4H-silicon carbide, complex of a Si-on-C antisite and a vanadium-on-Si substitution, 4H polytype, 0 charge state, Cs symmetry close to C_3v; r²SCAN; average distance between the defect Si atom and 3 neighboring Si atoms: 2.182 Å; net μ_spin: 1 μB